Task: estimate the MACE-MPA-0 (machine-learned potential) result for dhcp copper (remark: without LO-TO splitting).
Answer: highest phonon wavenumber at q = 0 (without LO–TO splitting) 237 cm^-1

Task: estimate the DFT-PBEsol result for Mn3Ag2Cu5 (space group P4/mmm) (-0.8% biaxial strain in the (001) plane).
Answer: N(E) within ~0.2 eV of E_F 0.616 states/eV per atom, electron spin polarization in an energy window around E_F -55.04 % and maximum site-projected spin moment 3.406 μ_B

Task: estimate the DFT-PBE result for LiGaAsCl (space group I212121) (+2% biaxial strain in the (010) plane, other dimensions held).
Answer: frequency of the lowest Γ-point optical mode (negative values denote imaginary frequencies) 37.72 cm^-1

Task: estimate the PBE0@PBE result for PbAl2HfO6 (space group R32).
Answer: theoretical lowest direct bandgap 5.448 eV

Task: estimate the DFT-PBE result for Ga2AsSb (space group P3m1) ((0001) in-plane biaxial strain of +2%).
Answer: theoretical E_g 0.00 eV
When unstrained GaAs0.5Sb0.5 (alloy, F-43m) is measured, the band gap is 0.81 eV.

Task: estimate the DFT-PBEsol result for KLiCu2Te2 (space group P-3m1).
Answer: hole effective mass (harmonic mean over directions) 0.246 m_0

Task: estimate the SCAN result for hcp Al (space group P63/mmc).
Answer: N(E) within ~0.2 eV of E_F 0.413 states/eV per atom

Task: estimate the DFT (LDA) result for Si8CGe7 (space group Amm2) (+2% uniaxial strain along [100], other dimensions held).
Answer: N(E) within ~0.4 eV of E_F 0.073 states/eV per atom

Task: estimate the DFT-PBEsol result for InScAl2O6 (space group P21/c) (remark: without LO-TO splitting).
Answer: highest phonon wavenumber at q = 0 (without LO–TO splitting) 777 cm^-1

Q: What does DFT-PBE give for ZnSiN2 (zinc silicon nitride) (space group P-6m2)?
A: The VRH shear modulus G is 58.28 GPa, the Hill-averaged Young's modulus is 157.8 GPa, the C11 is 245.2 GPa, the C12 is 186.1 GPa, the C13 is 134.9 GPa and the C33 is 231.1 GPa.

Task: estimate the DFT-r2SCAN result for HfZrCN (space group R3m).
Answer: N(E) within ~0.2 eV of E_F 0.229 states/eV per atom and ⟨v_F⟩ 8.785 10⁵ m/s

Q: What does DFT-r2SCAN give for AuAl (space group Cmmm)?
A: The calculated density is 11.02 g/cm^3, the mean nearest-neighbour (NN) spacing is 2.643 Å, the cell length a is 4.471 Å, the b lattice parameter is 5.356 Å, the unit-cell parameter c is 2.819 Å and the average distance from the Al site to its 10 nearest neighbors is 2.831 Å.
Experimentally, AuAl (distorted MnP (B31) type, P21/m) has a density of 11 g/cm³ (X-ray density, Guinier X-ray diffraction).

Q: What does MACE-MPA-0 (machine-learned potential) give for GaAlAsSb (space group P3m1)?
A: The formation enthalpy is -0.28 eV per atom.

Q: What does DFT-PBEsol give for GeSi2 (space group C2/m) (remark: without LO-TO splitting)?
A: The highest phonon wavenumber at q = 0 (without LO–TO splitting) is 500 cm^-1.

Task: estimate the GW (G0W0 from PBEsol) result for cubic barium titanium oxide ((001) in-plane biaxial strain of -1.6%).
Answer: theoretical lowest direct bandgap 3.304 eV
Experiment gives unstrained BaTiO3 (Pm-3m) a band gap of 3.41 eV (thermal gap from high-temperature equilibrium conductivity (above 600 C), conductivity minimum vs PO2).

Q: What does GFN1-xTB (tight binding) give for h-BN (space group P63/mmc) (+3% biaxial strain in the (0001) plane, other dimensions held)?
A: The strain energy per atom is 51.19 meV atom⁻¹ and the average in-plane stress (tensile positive) is 27.63 GPa.

Q: What does DFT-PBE give for a 2D form of Mg2SiSe6S (remark: doubtful)?
A: The IP is 6.01 eV.

Q: What does SevenNet-0 (machine-learned potential) give for Ti2V2WMo (space group C2/m) (remark: without LO-TO splitting)?
A: The highest phonon wavenumber at q = 0 (without LO–TO splitting) is 205 cm^-1.

Q: What does r2SCAN+D3(BJ) give for BiIr2NbS8 (space group Pmn21)?
A: The average volume per atom is 20.6 A^3/atom.

Q: What does DFT-PBE give for MgCdS2 (space group R-3m) ((0001) in-plane biaxial strain of -1.5%)?
A: The static dielectric constant κ is 22.7.

Q: What does MS2 give for L11 PtPd (space group R-3m)?
A: The average volume per atom is 14.7 A^3/atom.

Q: What does PBE+D3(BJ) give for GaSe (gallium monoselenide) (space group F-43m)?
A: The calculated density is 4.340 g/cm^3, the mean nearest-neighbour (NN) spacing is 2.644 Å, the cell length a is 6.106 Å and the shortest distance between gallium and a neighbouring atom is 2.644 Å.
In the lab, GaSe (hexagonal, P63/mmc) shows a density of 5.03 g/cm³.

Q: What does optB88-vdW give for PbBi5 (space group P-62m) (P = 6 GPa)?
A: The theoretical E_g is 0.00 eV.

Task: estimate the DFT-PBE result for a 2D form of TiSnS2Se2.
Answer: density of states at the Fermi level 0.189 states/eV per atom